Simulation summary

Compound  Space group  Method  Formation energy [eV/atom]
SrMg4Ni  Pmma  r2SCAN meta-GGA  -0.1